| crystal | symmetry | system | theory | remark | ⁶⁷Zn Fermi contact parameter a [MHz] | ⁶⁷Zn anisotropic hyperfine constant b (A∥ = a + 2b) [MHz] |
|---|---|---|---|---|---|---|
| monoclinic indium gallium zinc oxide (InGaZnO$_{4}$) | P2/m, No. 10 | vanadium replacing Ga, Ga and Zn ordered in rows, charge 0, spin 1, about Cs symmetry, nucleus: Zn with 4 O at 1.98 to 2.00 Å, 3.18 Å from the atom with the most spin, mean of 2 alike | r2SCAN on HSE06 geometries | the isotropic part lacks core polarization | 5.73 | 0.16 |